Simulation summary

Formula	Symmetry	Case	Method	Remark	Surface energy [J/m²]
hexagonal MoTa2N3(10-11) surface	P-62m	9.7 Å thin film	DFT-LDA	doubtful: it includes the strain energy of another functional's geometry	2.37
orthorhombic Ti2HfN2(100) surface	Immm	7.7 Å thin film	r2SCAN+D3(BJ)-ATM+SOC	doubtful: it includes the strain energy of another functional's geometry	3.28
monoclinic PuK2Cl6(110) surface	C2/m	11.7 Å thin film	r²SCAN	doubtful: it includes the strain energy of another functional's geometry	0.05
tetragonal Cu2PSe4(101) surface	I-42m	14.5 Å thin film	optB86b-vdW	doubtful: it includes the strain energy of another functional's geometry	0.40